Calculated properties

| compound | space group | system | method | remark | result |
|---|---|---|---|---|---|
| Na6Mg(SO4)4 | P1 | (2-12) surface | band alignment in G0W0 (on r2SCAN's bands) | a learned potential puts a cut that couldn't be used 0.18 J/m² lower | ionisation potential of the most stable crystal face from one-shot GW 9.48 eV; G0W0 electron affinity 0.07 eV |
| LiLa2O2 | I4/mmm | - | r²SCAN | - | calculated density 4.41 g/cm³; cohesive energy Ec 5.46 eV atom⁻¹; DOS at the Fermi level 0.365 per eV per atom |